First-principles data

Task: estimate the DFT-PBEsol result for the (110) surface of CrIr5 (space group No. 38) (3.4 Å film).
Answer: mean density of states in a window of roughly ±0.2 eV centred on EF 1.292 states/eV per atom, spin polarization near the Fermi level 7.05 % and largest on-site spin moment 2.044 μ_B